First-principles data

Q: What does r2SCAN give for Sr2La2O5 (Cmce) (300 K)?
A: The median free path (heat carriers) is 10 nm, the median speed (heat carriers) is 2.6 km/s and the median lifetime (heat carriers) is 3.6 ps.

Task: estimate the r2SCAN result for KGW (C2/c) (300 K).
Answer: median free path (heat carriers) 12 nm, median speed (heat carriers) 2.2 km/s and median lifetime (heat carriers) 5.9 ps

Task: estimate the r2SCAN+U result for PdCr2O6 (Pnnm) (at 300 K).
Answer: median free path (heat carriers) 100 nm, median speed (heat carriers) 3.9 km/s and median lifetime (heat carriers) 22 ps

Task: estimate the r2SCAN+rVV10 result for AgIn2PSe2 (I-4m2) (300 K).
Answer: median free path (heat carriers) 8.0 nm, median speed (heat carriers) 1.3 km/s and median lifetime (heat carriers) 5.9 ps